DFT results

monoclinic hafnia, complex formed by tungsten replacing hafnium and the hafnium vacancy (W_{Hf}–V_{Hf}), charge -3, spin 1/2, about C1 symmetry, nucleus: W with 7 O at 1.81 to 2.31 Å, part of the defect and with the most spin
functional: HSE06
remark: transition-metal guests' couplings missed their lab check; much of the isotropic part may be the PAW potential's error; the PAW potential made test molecules' isotropic parts too large; the orbital term is left out, and may be large; the isotropic part lacks core polarization; in a test radical the isotropic part was over 25% off the all-electron value
tungsten-183 isotropic HFCC: -183 MHz

diamond (carbon), substitutional tungsten atom (W_{C}), charge -1, spin 1/2, about D2d symmetry, nucleus: W with 12 C at 1.86 to 2.60 Å, part of the defect and with the most spin
functional: HSE06
remark: transition-metal guests' couplings missed their lab check; much of the isotropic part may be the PAW potential's error; the PAW potential made test molecules' isotropic parts too large; the orbital term is left out, and may be large; the isotropic part lacks core polarization; in a test radical the isotropic part was over 25% off the all-electron value
tungsten-183 isotropic HFCC: -80.5 MHz